First-principles data

[r²SCAN+rVV10] antipolar orthorhombic (Pbca) ZrO2 doped with 3.12 cat.% Mg, charge-compensated by oxygen vacancies on 1.56% of the O sites, clamped to the polar phase's (111) plane at +2% biaxial strain, in its own lowest orientation, one quasi-random Zr31MgO63 cell: mean Bader net atomic charge on magnesium = 1.77 e, mean Bader net atomic charge on zirconium = 2.69 e, mean Bader net atomic charge on oxygen = -1.35 e
[r²SCAN+rVV10] tetragonal (P42/nmc) Hf0.5Zr0.5O2 with Mg on 3.12% of the cation sites and compensating vacancies on 1.56% of the O sites, clamped to the polar phase's (001) plane at +1% biaxial strain, in its own lowest orientation, one quasi-random Zr16Hf15MgO63 cell (remark: the tetragonal cell is distorted, and is tetragonal only on average): mean Bader net atomic charge on magnesium = 1.77 e, mean Bader net atomic charge on hafnium = 2.73 e, mean Bader net atomic charge on zirconium = 2.69 e, mean Bader net atomic charge on oxygen = -1.36 e
[r²SCAN+rVV10] Mg-doped monoclinic HfO2 (P21/c) with Mg on 3.12% of cation sites and charge-compensating vacancies on 1.56% of O sites, clamped to the polar phase's (001) plane at 0% biaxial strain, in its own lowest orientation, one quasi-random Hf31MgO63 cell: mean Bader net atomic charge on magnesium = 1.76 e, mean Bader net atomic charge on hafnium = 2.72 e, mean Bader net atomic charge on oxygen = -1.36 e